First-principles data

Compound & Symmetry & Method & Result \\
\hline
Mo2O3 & Immm & r²SCAN+U & calculated smallest direct gap 3.16 eV \\
zinc disulfate & P2$_{1}$/c & r2SCAN meta-GGA & calculated smallest direct gap 5.55 eV \\
Be$_{4}$O$_{5}$Zn & P2$_{1}$ & HSE06 hybrid DFT & calculated smallest direct gap 6.86 eV; D$_{calc}$ 3.94 g/cm^3; signed distance to the hull of all other phases (positive above) 41 meV/atom \\
Li3PS4 & P63mc & r2SCAN meta-GGA & calculated smallest direct gap 2.59 eV \\
CsO$_{4}$SrTa & Cmcm & HSE06 hybrid DFT & calculated smallest direct gap 4.20 eV; D$_{calc}$ 7.21 g/cm^3 \\
AgFe2VO6 & C2 & GGA-PBE & calculated smallest direct gap 1.02 eV \\
Al$_{2}$Rb$_{2}$SSe$_{3}$ & C2/c & HSEsol & calculated smallest direct gap 3.46 eV; D$_{calc}$ 3.64 g/cm^3 \\
CsNaTe & P4/nmm & HSEsol & calculated smallest direct gap 2.93 eV; D$_{calc}$ 4.02 g/cm^3; signed distance to the hull of all other phases (positive above) -48 meV/atom \\
Al$_{2}$Os & P6$_{4}$22 & GGA-PBE & calculated smallest direct gap 0.71 eV \\
AsKMg & P6$_{3}$/mmc & HSEsol & calculated smallest direct gap 1.43 eV; D$_{calc}$ 2.66 g/cm^3; signed distance to the hull of all other phases (positive above) 154 meV/atom \\
HgK$_{2}$SnTe$_{4}$ & I-42m & HSE06 hybrid DFT & calculated smallest direct gap 1.46 eV \\
As$_{3}$Sr$_{2}$Zn$_{2}$ & C2/m & HSE06 hybrid DFT & calculated smallest direct gap 0.72 eV \\